With PBEsol, we obtain for tetragonal CaScRh2 (P4/mmm) a calculated electronic band gap of 0.00 eV.

Calculations on orthorhombic Rh2Ni3 (Immm) (-1.5% biaxial strain in the (100) plane, other dimensions held) with HSE06 yield a calculated electronic band gap of 0.00 eV.

With DD-r2SCANH+SOC, we obtain for orthorhombic YTiNO2 (I2_12_12_1) a calculated electronic band gap of 2.67 eV.

With AM05, we obtain for tetragonal CaWS4 (I4_1/a) a calculated electronic band gap of 0.96 eV.

With EV93, we obtain for Cd2In3GaO8 (R-3m) a calculated electronic band gap of 1.57 eV.

With r2SCAN-L, we obtain for cubic Be4S3O (P-43m) (on the lattice of Be4Se3O) a calculated electronic band gap of 2.93 eV.

With HSE06+D3, we obtain for monoclinic LuSbBr6 (C2) a calculated electronic band gap of 3.90 eV.

With HSEsol, we obtain for ZnSiO3 ilmenite a calculated electronic band gap of 5.86 eV.

Calculations on tetragonal Mo5Ru3 (P4/mmm) with HSEsol yield a calculated electronic band gap of 0.00 eV.

Calculations on tetragonal Al4PAs3 (P-4m2) (+2% biaxial strain in the (001) plane) with MN15-L yield a calculated electronic band gap of 1.64 eV.

Calculations on rhombohedral In7P5As2 (R3m) with DD-r2SCANH yield a calculated electronic band gap of 0.97 eV.

With WC, we obtain for rhombohedral CdGaAsS (R3m) a calculated electronic band gap of 0.40 eV.

Calculations on monoclinic AgInSTe (Cc) with sX-LDA yield a calculated electronic band gap of 1.00 eV.

Calculations on orthorhombic BaSeI (Immm) with r2SCAN+rVV10 yield a calculated electronic band gap of 2.39 eV.

Calculations on hexagonal Ti2NbSi3 (P-6m2) with HSE06 yield a calculated electronic band gap of 0.00 eV.

With HSE06, we obtain for monoclinic Ag3Cu2 (C2/m) a calculated electronic band gap of 0.00 eV.

With HSE06, we obtain for monoclinic Cs2MgZnSTe2 (Cm) a calculated electronic band gap of 2.99 eV.

With r2SCAN0, we obtain for In2AlAs2Sb (I-4m2) (at 6 GPa) a calculated electronic band gap of 2.11 eV.

Calculations on orthorhombic Li4CuNBrCl (Imm2) with DSH yield a calculated electronic band gap of 3.87 eV.

With HSE06, we obtain for tetragonal Al4P2AsSb (P-42m) a calculated electronic band gap of 1.20 eV.

Calculations on monoclinic Sr2Zn3CdO6 (C2) with AM05 yield a calculated electronic band gap of 0.99 eV.

With LDA, we obtain for trigonal InPt2Te3 (P-3m1) a calculated electronic band gap of 0.00 eV.

Calculations on orthorhombic CaNiC2 (Amm2) with HSE03 (remark: doubtful) yield a calculated electronic band gap of 0.37 eV.

With DD-RSH-CAM, we obtain for orthorhombic CsLiCu2Br4 (I222) (remark: doubtful: the differences between the cells may be largely numerical noise or rounding) a calculated electronic band gap of 5.87 eV.